1. CO adsorbed on α-cristobalite SiO2(101) with 4.9 Si-CH3 per nm², coverage 0.61 per nm², intact: r2SCAN+rVV10 (remark: at best metastable, as a reacted form is lower in r2SCAN+rVV10) d_min(C_ads···O_surf), nonbonded 3.21 angstrom, largest Δd(C-O) on adsorption 0.000 angstrom